r²SCAN+rVV10 gives a C atom (in C12H34N4Zr; bonded to 3 H and N; C-N 1.45 Å) of reacted Zr(NEtMe)4 (turned into C12H34N4Zr (with H2 from the slab, on O)) on OH-terminated α-cristobalite SiO2(101) bearing 4.9 single Si–OH groups per square nanometer (coverage 0.61 per nm²) (remark: other products may be lower) a carbon–hydrogen bond length of 1.10 angstrom and a perpendicular height above the outermost heavy atom of the adsorbate-free substrate of 4.5 angstrom.
r²SCAN+rVV10 gives a C atom (in C6H17HfN2O; bonded to 3 H and C; one of 2 alike) of the adsorbed product of the step O-Hf(NEtMe)3* + H2O → O-Hf(NEtMe)2(OH)* + HNEtMe (earlier: Hf(NEtMe)4 binds at O-H and loses NEtMe as HNEtMe) on hydroxylated α-Al2O3(0001), with 15.3 bridging OH per nm² (coverage 0.73 per nm²) (remark: the product may have lower forms) a carbon–hydrogen bond length of 1.09 angstrom, a d(C–C) of 1.53 angstrom and a perpendicular height above the outermost heavy atom of the adsorbate-free substrate of 3.2 angstrom.
r²SCAN+rVV10 gives a C atom (in C2H6Al; bonded to 3 H and Al; one of 2 alike) of reacted AlMe3 (split into C2H6Al (on Si) and CH3 (on Si)) on bare (100)-oriented silicon surface with asymmetric dimers in a primitive (2×2) pattern (coverage 0.85 per nm²) (remark: other products may be lower) a carbon–hydrogen bond length of 1.09 angstrom, a carbon–aluminum bond length of 1.96 angstrom and a perpendicular height above the outermost heavy atom of the adsorbate-free substrate of 3.2 angstrom.
r²SCAN+rVV10 predicts that a C atom (bonded to H and 2 O) of intact adsorbed HCOOH on amorphous HfO2 with 6.7 OH per nm² (coverage 0.84 per nm²) (remark: one small patch, and a learned potential made the glass; at best metastable, as a reacted form is lower) has a carbon–hydrogen bond length of 1.10 angstrom, a length of the shortest carbon–oxygen bond of 1.23 angstrom, a longest C-O bond distance of 1.29 angstrom and a perpendicular height above the outermost heavy atom of the adsorbate-free substrate of -0.6 angstrom.
r²SCAN+rVV10 predicts that a C atom (bonded to 2 H, C and S) of intact adsorbed EtSH on Mo(110) surface with a 1/2 ML (2×1) oxygen overlayer in threefold sites (coverage 0.89 per nm²) (remark: at best metastable, as a reacted form is lower) has a carbon–hydrogen bond length of 1.09 angstrom, a d(C–C) of 1.51 angstrom, a carbon–sulfur bond length of 1.83 angstrom and a perpendicular height above the outermost heavy atom of the adsorbate-free substrate of 2.3 angstrom.
r²SCAN+rVV10 gives a C atom (in CHO; bonded to H and O, and to O of the surface) of reacted HCHO (split into CHO (on Ir and O) and H (on Ir)) on Ir(111) surface with a 1/4 ML (2×2) oxygen overlayer in fcc hollow sites (coverage 0.98 per nm²) (remark: other products may be lower) a carbon–hydrogen bond length of 1.10 angstrom, a carbon–oxygen bond length of 1.26 angstrom, a r(C_ads–O_surf) of 1.26 angstrom and a perpendicular height above the outermost heavy atom of the adsorbate-free substrate of 1.4 angstrom.
r²SCAN+rVV10 gives a C atom (bonded to 3 H and Si; one of 3 alike) of intact adsorbed SiMe3(OMe) on clean Ru(0001) (coverage 0.99 per nm²) a carbon–hydrogen bond length of 1.09 angstrom, a carbon–silicon bond length of 1.87 angstrom and a perpendicular height above the outermost heavy atom of the adsorbate-free substrate of 5.1 angstrom.